Compound & Symmetry & Case & Functional & Calculated band gap [eV] & expt. \\
\hline
SnCd$_{4}$Se$_{5}$ & I-4 & (001) in-plane biaxial strain of +1% & DFT-HSE06 & 1.90 & - \\
LaYPtCu & Amm2 & same cell size and shape as LaYPtPd & DFT-HSE06 & 0.00 & - \\
Mg$_{2}$ZnCdO$_{4}$ & I-4 & - & PBEsol+U & 1.64 & - \\
InPO4 & I-4 & - & DD-r2SCANH & 7.99 & InPO4 (orthorhombic, Cmcm): band gap 4.5 eV \\
1T-ZrTe$_{2}$ & - & uniaxial [1-100] strain of +4.5% & HSE06+D3(BJ) & 0.00 & - \\
La$_{2}$Fe$_{2}$Al$_{2}$C & C2/m & (001) in-plane biaxial strain of +0.8% & DFT-r2SCAN & 0.00 & - \\
MgCd$_{7}$SSe$_{7}$ & P3m1 & - & HSEsol+SOC & 1.41 & - \\
CaRuO$_{4}$ & I4$_{1}$/a & (001) in-plane biaxial strain of -0.5% & DFT-HSE06 & 2.04 & - \\
CoNi$_{2}$Ga & P4/mmm & same cell size and shape as PtNi$_{2}$Ga & DFT-PBEsol & 0.00 & - \\
MgTaN$_{2}$ & R-3m & - & DFT-HSE06 & 0.00 & - \\
Zn$_{2}$Sb$_{2}$O$_{7}$ & C2/m & - & DFT-HSE06 & 3.57 & - \\
hexagonal LiZnSb & - & - & r2SCAN0 & 1.85 & - \\
Zr$_{6}$ScGa$_{2}$P$_{3}$ & C2/m & - & BEEF-vdW & 0.00 & - \\
KLuO2 & P63/mmc & +4.5% shear strain between [1-100] and [11-20] & B3PW91 & 5.60 & - \\
WN$_{2}$ & Fd-3m & (001) in-plane biaxial strain of +3.6% & DFT-HSE06 & 1.13 & - \\
AlNbO$_{4}$ & P2/c & - & TASK & 4.22 & - \\
Ti6IrBi & Pm-3 & +1% biaxial strain in the (001) plane & vdW-DF & 0.00 & - \\
CuAu-ordered GaAlAs2 & P-4m2 & -2.25% biaxial strain in the (100) plane & DD-r2SCANH & 1.67 & - \\
Ga$_{4}$NP$_{2}$As & I-42m & +3.6% shear, axes [110] and [001] & DFT-HSE06 & 1.42 & - \\
AuPd & Pmmn & - & DFT (LDA) & 0.00 & - \\
TiPt2S2Se4 & P3m1 & -0.5% biaxial strain in the (0001) plane & HSE06+D3(BJ) & 0.00 & - \\
Ga4P3As & R-3m & on the lattice of In4P3As & SCAN+rVV10 & 0.00 & GaP0.75As0.25 (alloy, F-43m): band gap 2.12 eV (300 K, indirect, single-crystal epitaxial film, optical measurement) \\
BaCaSn$_{2}$Te$_{4}$ & P2/m & - & DFT-PBEsol & 0.96 & - \\
Ga5Sc3N8 & P3m1 & on the lattice of Ga5Al3N8 & DD-RSH-CAM & 4.69 & - \\
CaAuAs & P-6m2 & uniaxial [1-100] strain of +1.5% & DFT-HSE06 & 0.00 & - \\
cubic Mg$_{2}$Si & - & (001) in-plane biaxial strain of -1% & DFT-HSE06 & 0.51 & unstrained Mg2Si (antifluorite, Fm-3m): band gap 0.77 eV (0 K) \\
Sr$_{4}$SSe$_{3}$ & Cmmm & same cell size and shape as Ba$_{4}$SSe$_{3}$ & DFT-HSE06 & 3.21 & - \\
L12 Fe3Ga & Pm-3m & - & DFT (LDA) & 0.00 & - \\
ScTiAg$_{4}$ & P4/mmm & - & AM05 & 0.00 & - \\
GaAl$_{5}$As$_{6}$ & C222 & same cell size and shape as GaAl$_{5}$P$_{6}$ & DFT-HSE06 & 1.91 & - \\
cubic TaC & - & (110) in-plane biaxial strain of -1.6% & DFT-PBEsol & 0.00 & - \\
CdSnGe$_{2}$As$_{4}$ & I-4 & - & DFT-HSE06 & 0.00 & - \\